Calculated properties

Q: What does PBEsol give for AuSbSSe [R3m] (at 3 gigapascals)?
A: The average electron effective mass is 0.24 m_e.

Task: estimate the r²SCAN+D3(BJ) result for Sb$_2$STe$_2$ [Cm].
Answer: atomic volume 30.7 Å^3/atom

Task: estimate the LDA result for SnSSe [C2/m] (+1% uniaxial strain along [010]).
Answer: atomic volume 23.4 Å^3/atom

Q: What does HSE06@PBE give for GaBNP [R3m] (in the AlBNP lattice)?
A: The computed band gap E$_g$ is 1.79 eV.

Q: What does HSE06 give for a sheet of ScSbS3 (remark: doubtful)?
A: The ionization potential (IP) is 5.74 eV.

Q: What does PBEsol give for Ca$_3$AsPO$_8$ [R3m] (+3% uniaxial strain parallel to [11-20])?
A: The energy relative to the unstrained structure is 2.677 meV/atom and the uniaxial tensile stress (negative in compression) is 2.825 GPa.

Task: estimate the PBEsol result for ZrTi$_2$GeO$_8$ [P2].
Answer: computed direct gap E$_g$,dir 2.621 eV

Task: estimate the MACE-MPA-0 (machine-learned potential) result for NiPd [P-6m2] (remark: without LO-TO splitting).
Answer: maximum zone-center phonon frequency (no LO-TO splitting) 248 1/cm

Task: estimate the PET-OMAD-S (machine-learned potential) result for InBP2 [P-4m2] (+4.5% biaxial strain in the (001) plane).
Answer: atomic volume 18.4 Å^3/atom

Q: What does r²SCAN+D3(BJ) give for SnS$_2$ [Fd-3m]?
A: The a-axis lattice constant is 10.35 Å, the mass density is 4.380 g/cc, the average nearest-neighbour interatomic distance is 2.568 Å and the shortest Sn nearest-neighbor distance is 2.568 Å.
As measured, SnS2 (hexagonal, P-3m1) has a density of 4.5 g/cm³.

Q: What does PBE give for CsW2Se6 [Fd-3m]?
A: The E$_{form}$ is -0.24 eV per atom.

Q: What does SevenNet-l3i5 (machine-learned potential) give for tetragonal SSeTe2Zn4 [P4/mmm]?
A: The lowest ω$_{opt}$(Γ) (< 0 if imaginary) is -117.1 1/cm.